First-principles data

Formula	Space group	Theory	Remark	SrCdCr2O8–BaCdCr2O8 mixing energy (I-4m2 endmembers as reference) [meV/atom]
BaSrCd2Cr4O16	#115	PET-MAD-S 1.6 (machine-learned potential)	doubtful: the cell and its end members may not have kept one structure	3.622